Calculated properties

Q: What does r2SCAN+U+rVV10 give for triclinic Cl3 V1 in #2?
A: The rms displacement along one axis at 0 K (V) is 0.046 Å and the rms displacement along one axis at 0 K (Cl) is 0.058 Å.